Relaxed structures from a DFT study of interstitial Cu at the Ga core of the 30° Shockley partial in GaP (F-43m)

They can include metastable forms and reference structures, such as a clean host or a free molecule. Learned potentials proposed many of the starting structures, and made any amorphous part.

The defect in the dipole's cell (CuGa288P288, charge +2, net moment 1 μB), relaxed in r2SCAN:
577
Lattice="20.6184 -18.908 0.9328 19.5518 18.908 -0.8187 0 0 15.4207" pbc="T T T"
P 12.015 9.037 -0.338
Ga 27.618 9.838 -0.275
P 16.534 5.896 -0.17
Ga 25.429 6.688 -0.183
P 18.738 9.035 -0.156
P 25.408 9.039 -0.196
Ga 14.259 9.817 -0.225
P 14.284 12.188 -0.208
P 21.067 2.744 -0.054
Ga 16.598 3.54 -0.103
Ga 23.275 3.539 -0.073
P 23.219 5.894 -0.135
Ga 18.763 6.676 -0.138
Ga 20.965 9.818 -0.149
P 20.967 12.177 -0.122
Ga 16.528 12.967 -0.135
Ga 23.188 12.962 -0.147
P 16.588 15.331 -0.06
P 23.21 15.321 -0.079
Ga 18.833 16.133 -0.031
P 12.474 -0.441 0.143
P 18.968 -0.398 0.072
Ga 14.63 0.397 0.058
Ga 21.179 0.388 0.06
Ga 12.495 -2.805 0.278
Ga 25.819 -2.769 0.256
P 28.161 -6.691 0.402
Ga 10.316 -6.053 0.449
P 30.421 -3.499 0.429
Ga 30.402 -5.889 0.5
P 10.347 -3.74 0.455
P 8.07 -6.732 0.569
Ga 5.863 -2.788 0.684
Ga 32.69 -2.745 0.79
P 5.905 -0.412 0.819
Ga 3.757 0.424 0.92
P 39.626 -0.405 1.042
P 32.756 -0.363 1.057
Ga 37.426 0.405 1.088
P 4.059 2.772 1.149
Ga 6.33 3.539 1.217
P 6.384 5.901 1.32
Ga 33.166 3.632 1.421
P 33.201 5.971 1.466
Ga 8.639 6.651 1.505
P 9.214 -0.6 1.615
P 10.987 2.695 1.627
P 30.946 2.921 1.621
Ga 28.751 6.744 1.618
P 28.743 9.084 1.632
Ga 10.894 9.839 1.568
Ga 13.215 3.527 1.738
P 13.162 5.889 1.664
P 26.555 5.915 1.736
Ga 15.4 6.675 1.742
P 15.385 9.039 1.715
Ga 24.296 9.819 1.741
P 17.725 2.748 1.849
Ga 26.592 3.561 1.807
P 19.884 5.89 1.799
Ga 22.104 6.676 1.793
P 22.078 9.033 1.776
Ga 17.62 9.82 1.768
P 17.635 12.183 1.795
P 24.293 12.173 1.764
Ga 19.867 12.969 1.815
P 28.868 -0.406 1.923
P 24.398 2.75 1.859
Ga 19.946 3.533 1.863
P 19.916 15.332 1.889
Ga 22.144 16.131 1.875
P 15.655 -0.398 2.039
P 22.314 -0.406 1.996
Ga 11.307 0.373 1.996
Ga 17.865 0.394 2.002
Ga 24.512 0.395 1.979
P 18.008 -16.139 2.102
Ga 20.238 -15.34 2.076
P 20.233 -3.544 2.116
Ga 15.781 -2.756 2.137
Ga 22.454 -2.764 2.126
P 20.296 -12.981 2.157
Ga 15.87 -12.169 2.211
Ga 22.53 -12.198 2.172
P 15.869 -9.817 2.24
P 22.549 -9.836 2.203
Ga 18.092 -9.038 2.2
P 18.068 -6.682 2.188
P 24.775 -6.696 2.229
Ga 20.291 -5.902 2.177
P 13.575 -3.558 2.222
P 26.966 -3.549 2.222
Ga 24.785 -9.061 2.251
Ga 13.615 -5.915 2.261
Ga 27.01 -5.917 2.304
Ga 9.19 -2.887 2.306
Ga 29.196 -2.748 2.276
P 29.278 -9.875 2.399
Ga 11.419 -9.064 2.368
P 11.405 -6.718 2.396
Ga 30.891 0.707 2.392
P 31.533 -6.685 2.458
Ga 6.956 -5.956 2.51
Ga 33.782 -5.921 2.64
P 6.974 -3.606 2.559
Ga 7.213 0.39 2.627
P 33.832 -3.548 2.712
Ga 36.097 -2.778 2.802
P 2.725 -0.407 2.85
Ga 0.529 0.406 2.898
P 36.274 -0.408 2.973
Ga 34.085 0.409 3.064
P 7.5 2.708 3.133
P 34.237 2.777 3.304
Ga 32.099 6.74 3.418
Ga 9.78 3.44 3.48
P 9.775 5.83 3.463
P 29.858 6.041 3.547
P 12.016 9.035 3.52
Ga 29.87 3.729 3.568
Ga 12.013 6.655 3.567
Ga 14.257 9.822 3.63
Ga 27.63 9.842 3.579
P 14.277 12.195 3.648
P 14.353 2.741 3.708
P 27.725 2.769 3.719
P 16.528 5.889 3.685
P 23.228 5.895 3.72
Ga 18.759 6.673 3.719
Ga 25.44 6.693 3.67
P 18.739 9.034 3.698
P 25.416 9.047 3.658
Ga 20.967 9.821 3.706
P 20.978 12.183 3.731
Ga 16.519 12.971 3.721
Ga 23.203 12.973 3.707
P 21.076 2.746 3.801
Ga 16.589 3.529 3.756
Ga 23.283 3.538 3.782
P 16.57 15.336 3.798
P 23.255 15.337 3.773
Ga 18.812 16.132 3.825
P 19.008 -0.4 3.925
P 25.606 -0.41 3.934
Ga 14.479 0.392 3.937
Ga 21.211 0.391 3.917
Ga 27.785 0.395 3.89
P 21.331 -16.137 3.997
Ga 16.91 -15.337 4.045
Ga 23.573 -15.34 4.015
Ga 19.117 -2.757 4.036
P 12.235 -0.417 4.041
P 16.961 -12.976 4.122
P 23.64 -12.981 4.102
Ga 19.188 -12.19 4.092
P 19.199 -9.829 4.125
Ga 21.429 -9.049 4.127
P 21.411 -6.688 4.113
Ga 16.957 -5.901 4.118
Ga 23.642 -5.913 4.142
P 23.587 -3.552 4.075
P 16.905 -3.545 4.061
Ga 12.442 -2.769 4.138
Ga 25.811 -2.765 4.116
Ga 25.884 -12.205 4.17
P 25.915 -9.837 4.192
Ga 14.763 -9.041 4.18
P 14.741 -6.69 4.174
P 12.548 -9.832 4.263
Ga 28.159 -9.06 4.3
P 28.169 -6.677 4.255
Ga 10.261 -5.895 4.313
Ga 30.409 -5.856 4.345
P 10.223 -3.506 4.325
P 30.436 -3.458 4.262
P 8.062 -6.715 4.425
Ga 5.934 -2.788 4.533
Ga 32.726 -2.753 4.648
P 6.182 -0.422 4.628
Ga 3.936 0.398 4.741
P 39.557 -0.405 4.903
Ga 31.002 0.629 4.863
P 33.054 -0.417 5.022
Ga 37.358 0.407 4.954
P 4.089 2.76 4.993
Ga 6.348 3.529 5.057
P 6.394 5.896 5.163
Ga 33.191 3.636 5.264
P 33.211 5.974 5.324
P 30.992 2.894 5.439
Ga 8.644 6.654 5.352
Ga 10.893 9.849 5.419
P 10.944 2.671 5.507
P 13.151 5.872 5.523
Ga 28.749 6.753 5.499
P 28.743 9.091 5.498
Ga 13.194 3.504 5.602
Ga 26.599 3.557 5.636
P 26.556 5.913 5.592
Ga 15.392 6.666 5.596
Ga 22.105 6.675 5.645
P 15.382 9.032 5.567
P 22.077 9.031 5.63
Ga 17.618 9.817 5.62
Ga 24.295 9.814 5.595
P 17.636 12.181 5.644
P 24.288 12.168 5.624
P 17.731 2.748 5.701
P 24.403 2.749 5.717
Ga 19.95 3.533 5.716
P 19.886 5.89 5.653
Ga 19.868 12.97 5.664
P 19.921 15.333 5.732
Ga 22.149 16.138 5.714
P 15.677 -0.403 5.838
P 29.058 -0.353 5.786
Ga 17.881 0.394 5.826
Ga 20.227 -15.337 5.932
P 22.317 -0.405 5.869
Ga 24.517 0.393 5.855
P 17.994 -16.137 5.957
P 20.292 -12.978 6.012
Ga 22.525 -12.189 6.028
P 18.069 -6.68 6.049
Ga 20.292 -5.901 6.036
P 13.579 -3.562 6.045
P 20.235 -3.542 5.978
Ga 15.783 -2.759 5.977
Ga 22.456 -2.762 5.985
Ga 11.177 0.364 6.045
Ga 15.877 -12.165 6.066
P 15.873 -9.814 6.1
P 22.551 -9.828 6.058
Ga 24.788 -9.051 6.107
Ga 18.095 -9.036 6.059
P 24.785 -6.685 6.084
Ga 13.619 -5.918 6.101
P 26.994 -3.527 6.07
Ga 29.229 -2.703 6.115
Ga 11.42 -9.066 6.19
P 11.409 -6.722 6.188
Ga 27.022 -5.899 6.155
P 29.281 -9.871 6.251
P 31.53 -6.673 6.309
Ga 6.949 -5.967 6.377
Ga 9.158 -2.885 6.374
Ga 33.782 -5.922 6.506
P 6.949 -3.621 6.452
P 33.83 -3.552 6.588
P 2.754 -0.399 6.637
Ga 36.094 -2.771 6.672
Ga 0.55 0.408 6.7
Ga 7.082 0.409 6.679
P 36.281 -0.404 6.892
Ga 34.098 0.445 6.974
P 7.462 2.737 7.009
P 9.156 -0.594 7.059
P 34.248 2.8 7.168
Ga 9.757 3.461 7.348
P 9.766 5.843 7.32
Ga 32.096 6.75 7.27
Ga 29.886 3.62 7.39
P 29.88 5.968 7.395
Ga 12.009 6.66 7.421
P 12.015 9.04 7.371
Ga 27.618 9.84 7.437
P 16.533 5.897 7.539
Ga 25.434 6.684 7.524
P 25.41 9.037 7.514
Ga 14.26 9.816 7.484
P 14.286 12.185 7.502
P 14.374 2.741 7.56
P 27.717 2.784 7.572
Ga 16.597 3.541 7.606
Ga 23.283 3.536 7.636
P 23.222 5.892 7.576
Ga 18.762 6.677 7.571
P 18.738 9.036 7.552
Ga 20.964 9.819 7.56
P 20.966 12.179 7.587
Ga 16.529 12.966 7.574
Ga 23.187 12.963 7.562
P 16.592 15.33 7.649
P 23.209 15.322 7.63
Ga 27.892 0.44 7.687
P 21.073 2.744 7.658
Ga 18.837 16.133 7.678
P 21.339 -16.136 7.841
P 18.979 -0.396 7.788
P 25.693 -0.396 7.777
Ga 14.628 0.397 7.769
Ga 21.194 0.388 7.78
Ga 16.92 -15.328 7.908
Ga 23.581 -15.343 7.857
P 23.644 -12.982 7.948
P 16.89 -3.538 7.919
P 23.604 -3.542 7.929
Ga 19.107 -2.753 7.892
P 12.472 -0.441 7.853
P 16.968 -12.97 7.98
Ga 19.193 -12.185 7.95
Ga 25.89 -12.213 8.018
P 19.206 -9.826 7.981
P 25.917 -9.842 8.044
Ga 14.754 -9.036 8.036
Ga 21.435 -9.044 7.984
P 14.727 -6.682 8.031
P 21.42 -6.683 7.968
Ga 16.947 -5.896 7.974
Ga 23.651 -5.905 7.996
Ga 12.495 -2.805 7.988
Ga 25.833 -2.756 7.963
P 12.53 -9.81 8.119
P 28.168 -6.678 8.109
P 30.424 -3.458 8.12
Ga 28.159 -9.062 8.153
Ga 10.316 -6.053 8.159
Ga 30.406 -5.857 8.202
P 10.347 -3.74 8.165
P 8.069 -6.731 8.28
Ga 5.862 -2.788 8.393
Ga 32.697 -2.741 8.509
P 5.903 -0.411 8.526
Ga 3.754 0.425 8.627
P 39.645 -0.406 8.752
Ga 37.453 0.406 8.798
P 32.918 -0.375 8.867
P 4.057 2.773 8.858
Ga 6.329 3.54 8.927
P 6.384 5.902 9.03
Ga 33.203 3.639 9.13
P 33.211 5.976 9.176
Ga 8.639 6.653 9.214
P 9.212 -0.6 9.323
P 10.986 2.696 9.337
P 30.982 2.924 9.34
Ga 28.755 6.748 9.326
P 28.744 9.087 9.344
Ga 10.894 9.844 9.274
Ga 13.214 3.528 9.447
P 13.162 5.889 9.373
P 26.56 5.916 9.446
P 15.385 9.038 9.425
Ga 24.295 9.819 9.448
Ga 26.601 3.562 9.499
P 19.882 5.892 9.508
Ga 15.4 6.675 9.451
Ga 22.102 6.678 9.5
P 22.077 9.035 9.484
Ga 17.621 9.819 9.477
P 17.636 12.182 9.505
P 24.292 12.174 9.473
Ga 19.867 12.969 9.525
P 17.724 2.749 9.558
P 24.409 2.75 9.572
Ga 19.945 3.535 9.57
P 19.917 15.331 9.6
Ga 22.145 16.132 9.586
P 15.654 -0.398 9.748
P 22.35 -0.4 9.712
P 28.945 -0.394 9.703
Ga 11.304 0.373 9.706
Ga 17.863 0.395 9.71
Ga 24.562 0.396 9.691
Ga 30.998 0.645 9.707
P 18.018 -16.136 9.811
Ga 20.244 -15.337 9.786
P 20.242 -3.539 9.827
Ga 15.78 -2.755 9.847
Ga 22.465 -2.759 9.836
P 20.3 -12.978 9.867
Ga 15.879 -12.164 9.921
Ga 22.533 -12.194 9.882
P 22.553 -9.832 9.913
Ga 18.097 -9.034 9.911
P 18.073 -6.678 9.899
P 24.783 -6.689 9.939
Ga 20.296 -5.898 9.887
P 13.575 -3.557 9.933
P 26.985 -3.538 9.93
P 15.874 -9.813 9.95
Ga 24.789 -9.055 9.961
Ga 13.615 -5.914 9.972
Ga 27.019 -5.909 10.011
Ga 9.189 -2.886 10.016
Ga 29.222 -2.748 9.993
P 29.279 -9.872 10.108
Ga 11.42 -9.062 10.078
P 11.406 -6.716 10.107
P 31.534 -6.678 10.161
Ga 6.955 -5.954 10.22
P 6.972 -3.605 10.269
Ga 7.21 0.391 10.336
Ga 33.787 -5.93 10.352
P 33.843 -3.56 10.421
Ga 36.11 -2.783 10.515
P 2.733 -0.407 10.562
Ga 0.54 0.407 10.611
P 36.345 -0.418 10.703
Ga 34.179 0.405 10.757
P 7.498 2.708 10.842
P 34.268 2.776 11.013
Ga 32.107 6.742 11.126
Ga 9.779 3.44 11.19
P 9.774 5.83 11.173
P 12.015 9.035 11.227
Ga 29.873 3.727 11.262
P 29.866 6.039 11.252
Ga 12.013 6.654 11.275
Ga 14.257 9.817 11.341
Ga 27.629 9.845 11.288
P 14.351 2.742 11.417
P 27.725 2.802 11.441
P 16.527 5.89 11.396
P 23.225 5.898 11.427
Ga 18.758 6.674 11.428
Ga 25.436 6.697 11.375
P 18.739 9.034 11.408
P 25.414 9.049 11.366
Ga 20.966 9.821 11.416
P 14.279 12.188 11.36
P 20.978 12.183 11.442
Ga 16.522 12.965 11.433
Ga 23.203 12.973 11.417
P 21.073 2.747 11.507
Ga 16.587 3.53 11.465
Ga 23.279 3.542 11.485
P 16.576 15.329 11.513
P 23.255 15.337 11.484
Ga 18.818 16.129 11.539
P 19.007 -0.4 11.629
Ga 14.476 0.392 11.646
Ga 21.209 0.392 11.616
Ga 27.835 0.455 11.598
P 21.334 -16.135 11.709
Ga 23.575 -15.34 11.726
Ga 19.117 -2.756 11.744
P 25.663 -0.401 11.671
Ga 16.931 -15.33 11.758
P 16.97 -12.971 11.833
P 23.642 -12.98 11.813
Ga 19.195 -12.185 11.803
P 19.204 -9.825 11.835
Ga 21.434 -9.044 11.837
P 21.417 -6.683 11.823
Ga 16.958 -5.9 11.827
P 16.905 -3.544 11.77
P 23.601 -3.543 11.786
Ga 12.441 -2.769 11.847
Ga 25.832 -2.764 11.828
P 12.233 -0.416 11.75
Ga 25.885 -12.205 11.88
P 25.915 -9.837 11.902
Ga 14.765 -9.039 11.89
P 14.742 -6.689 11.884
Ga 23.649 -5.907 11.852
P 12.55 -9.83 11.973
Ga 28.159 -9.062 12.01
P 28.17 -6.679 11.965
Ga 10.26 -5.894 12.023
P 10.222 -3.505 12.035
P 30.44 -3.471 11.98
P 8.061 -6.712 12.135
Ga 30.412 -5.871 12.058
Ga 5.934 -2.788 12.244
Ga 32.726 -2.772 12.345
P 6.184 -0.421 12.339
Ga 3.939 0.398 12.454
P 39.581 -0.408 12.622
Ga 31.034 0.656 12.641
P 33.068 -0.419 12.668
Ga 37.391 0.408 12.676
P 4.089 2.759 12.705
Ga 6.348 3.528 12.768
P 6.394 5.894 12.874
Ga 33.213 3.633 12.967
P 33.212 5.971 13.034
P 30.991 2.916 13.141
Ga 8.644 6.652 13.062
Ga 10.894 9.841 13.13
P 10.944 2.671 13.217
P 13.151 5.872 13.233
Ga 28.748 6.754 13.203
P 28.742 9.091 13.205
Ga 13.194 3.504 13.312
P 26.549 5.926 13.3
Ga 15.392 6.665 13.307
P 15.382 9.031 13.28
P 22.076 9.032 13.34
Ga 17.619 9.814 13.332
Ga 24.294 9.815 13.305
P 24.288 12.168 13.334
P 17.729 2.748 13.41
P 24.388 2.754 13.422
Ga 19.948 3.534 13.423
Ga 26.576 3.576 13.352
P 19.884 5.891 13.362
Ga 22.103 6.676 13.354
P 17.637 12.178 13.357
Ga 19.869 12.968 13.376
P 19.922 15.331 13.446
Ga 22.151 16.136 13.427
P 15.674 -0.403 13.545
Ga 17.878 0.394 13.531
Ga 24.491 0.399 13.548
Ga 20.234 -15.336 13.646
P 22.301 -0.406 13.567
P 29.123 -0.38 13.618
P 18.003 -16.136 13.674
P 20.295 -12.977 13.724
Ga 22.527 -12.189 13.739
Ga 20.292 -5.902 13.745
P 20.234 -3.543 13.686
Ga 15.782 -2.76 13.686
Ga 22.454 -2.763 13.692
Ga 15.88 -12.166 13.777
P 15.872 -9.815 13.81
P 22.551 -9.828 13.769
Ga 24.789 -9.053 13.818
Ga 18.095 -9.037 13.769
P 18.068 -6.68 13.759
P 24.785 -6.686 13.795
Ga 13.619 -5.918 13.811
P 13.578 -3.562 13.754
P 26.996 -3.533 13.788
Ga 11.178 0.364 13.756
Ga 11.419 -9.066 13.9
P 11.408 -6.722 13.898
Ga 27.024 -5.908 13.868
Ga 29.243 -2.763 13.855
P 29.28 -9.875 13.961
P 31.531 -6.684 14.021
Ga 6.949 -5.966 14.087
Ga 9.158 -2.884 14.085
Ga 33.781 -5.926 14.214
P 6.95 -3.621 14.163
P 33.828 -3.553 14.293
Ga 36.093 -2.776 14.38
P 2.759 -0.4 14.353
Ga 0.557 0.406 14.421
Ga 7.083 0.409 14.392
P 36.269 -0.407 14.589
Ga 34.082 0.44 14.672
P 7.462 2.736 14.72
P 9.157 -0.594 14.771
P 34.238 2.794 14.884
P 9.766 5.842 15.031
Ga 32.09 6.744 14.98
Ga 9.757 3.46 15.059
Ga 29.864 3.619 15.114
P 29.871 5.967 15.098
Ga 12.01 6.658 15.132
P 14.375 2.741 15.271
P 27.688 2.795 15.276
Cu 30.641 -0.061 15.426
Ga 27.769 0.456 15.429
P 25.613 -0.413 15.473
P 21.34 -16.138 15.556
Ga 16.914 -15.331 15.619
Ga 23.582 -15.344 15.57
P 23.592 -3.55 15.638
P 16.887 -3.54 15.628
Ga 19.103 -2.755 15.6
P 16.964 -12.973 15.691
P 23.643 -12.984 15.66
Ga 19.191 -12.188 15.661
Ga 25.889 -12.217 15.729
P 19.203 -9.829 15.691
Ga 14.751 -9.039 15.746
Ga 21.432 -9.048 15.694
P 14.725 -6.684 15.741
P 21.415 -6.688 15.678
Ga 16.945 -5.899 15.684
Ga 23.645 -5.912 15.707
P 12.527 -9.814 15.827
P 25.913 -9.847 15.755
Ga 28.156 -9.071 15.865
